Computed values

monoclinic HfO2 in P2_1/c, C-S pair (C_O–S_O), charge -1, spin 1/2, on the O site with 4 Hf at a mean 2.20 Å and the O site with 3 Hf at a mean 2.08 Å, about C1 symmetry, nucleus: S with 4 Hf at 2.37 to 3.02 Å, 1 C at 2.39 Å and 1 O at 2.70 Å, part of the defect, 2.39 Å from the atom with the most spin | DFT-HSE06 (remark: this charge is never the stable one; the isotropic part lacks core polarization) | isotropic ³³S hyperfine constant 56.3 MHz | anisotropic ³³S hyperfine parameter b (A∥ = a + 2b) 19.7 MHz